Calculated properties

- AgSScSe2Sr in Cmcm, (110) facet, 7.7 Å slab: HISS ionisation energy 5.62 eV
- Br6CrCs2Li in P-3m1, (10-10) facet, 12.9 Å slab: vdW-DF2 ionisation energy 5.57 eV
- AuCdKS2 in P2/c, (010) facet, 5.3 Å slab: HISS ionisation energy 5.69 eV
- Pb3S2Se in P21/m, (010) facet, 12.0 Å slab: WC ionisation energy 4.44 eV
- AuCuGa2O4 in P-6m2, (11-20) surface, 4.5 Å film: GGA-PBEsol ionisation energy 4.77 eV
- MgCuP in P63mc, (11-20) surface, 9.9 Å film: r²SCAN (remark: doubtful: the cells may differ in a second way, such as a distortion that only some of them made, so their differences needn't come from the stated change) ionisation energy 4.06 eV
- Ge3Sn in Pmm2, (110) facet, H-passivated thin film, t = 10.6 Å: BLYP ionisation energy 4.34 eV
- Ge2Si5C in Cm, (010) surface, 5.5 Å film: r2SCAN+D3(BJ)+SOC (remark: doubtful: the cells may differ in a second way, such as a distortion that only some of them made, so their differences needn't come from the stated change) ionisation energy 5.06 eV
- Br4I2Rb2Te in I4/m, (101) facet, 12.7 Å slab: HSE ionisation energy 6.35 eV
- MgO4Sn3, 2D slab: HISS ionisation energy 5.86 eV
- chalcopyrite GaInSb2, (110) facet, 11.2 Å slab: GGA-PBEsol ionisation energy 4.52 eV
- SiS2, sheet: mBEEF ionisation energy 7.04 eV